[HSE06 ΔSCF on r2SCAN geometries] hafnium silicate (HfSiO₄) (No. 141), Hf-site Bi (BiHf), charge +1, atom: Bi with 8 O at 2.14 to 2.28 Å, part of the defect (remark: such values missed their lab check, which had only other elements; the frozen core may make Bi's shifts too large): Bi 4f core-level binding energy shift relative to substitutional Bi on the Hf site in charge state -1 = 2.45 eV